{"formula": "thermally driven ALD of Ir on Ir(211) with iridium 2,4-pentanedionate, Ir(C5H7O2)3, followed by H2O", "case": "doses: 10 Pa for 2 s then 100 Pa for 10 s, with 5 s purges, acac: acetylacetonate", "xc": "a mean-field microkinetic model on optB88-vdW//rev-vdW-DF2 (worse than guessing on published processes)", "remark": "this model missed its lab check; every site acts as a step edge in the model; the model has no sink for the precursor's carbon, so any that stays limits growth; no growth of Ir, with solid C favoured; that may be false, as this functional puts deposition too far uphill", "net growth per cycle (GPC) of Ir at 100 °C [atoms/nm²]": 0.00}